PBE0@PBE predicts that a (0 1 0)-oriented yttrium trifluoride surface in Pnma (film thickness 3.5 Å) has a theoretical band gap of 9.84 eV.